{"compound": "amorphous indium gallium zinc oxide (In:Ga:Zn = 2:1:1 in atomic ratio) with interstitial hydrogen", "system": "171-atom sample no. 5", "method": "r2SCAN + transition-state theory", "remark": "a learned potential made the glass; the activation energy is too high, to judge by measurements", "effective activation energy of defect diffusion, charge state +1, 100 to 400 °C [eV]": 1.52, "base-10 logarithm of the diffusivity prefactor D_0 in cm²/s in the +1 charge state, 100–400 °C": -1.4}
{"compound": "H interstitial in amorphous InGaZnO4 (cooling rate 270 K/ps)", "system": "168-atom sample no. 1", "method": "HSE06 + transition-state theory with r2SCAN prefactors", "remark": "a learned potential made the glass; the activation energy is too high, to judge by measurements", "effective activation energy of defect diffusion, charge state +1, 100 to 400 °C [eV]": 1.35, "base-10 logarithm of the diffusivity prefactor D_0 in cm²/s in the +1 charge state, 100–400 °C": -0.8}
{"compound": "O-vacancy defect in amorphous Ga2O3", "system": "mean over samples", "method": "HSE06 + transition-state theory with r2SCAN prefactors", "remark": "a learned potential made the glass; not checked against measurements", "effective activation energy of defect diffusion, charge state +2, 100 to 400 °C [eV]": 1.69}
{"compound": "amorphous indium gallium zinc oxide (In:Ga:Zn = 10:1:1 in atomic ratio) with interstitial hydrogen", "system": "177-atom sample no. 1", "method": "DD-PBE0 + transition-state theory with r2SCAN prefactors", "remark": "a learned potential made the glass; the activation energy is too high, to judge by measurements; the highest saddle's energy is only estimated", "effective activation energy of defect diffusion, charge state +1, 100 to 400 °C [eV]": 1.71, "base-10 logarithm of the diffusivity prefactor D_0 in cm²/s in the +1 charge state, 100–400 °C": -0.5}
{"compound": "an O vacancy in amorphous In-Ga oxide (In:Ga = 3:1)", "system": "180-atom sample no. 4", "method": "HISS + transition-state theory with r2SCAN prefactors", "remark": "a learned potential made the glass; not checked against measurements; the highest saddle's energy is only estimated; corrected for the glass's own relaxation; a lower path may be missing", "effective activation energy of defect diffusion, charge state +2, 100 to 400 °C [eV]": 1.32, "base-10 logarithm of the diffusivity prefactor D_0 in cm²/s in the +2 charge state, 100–400 °C": -1.3}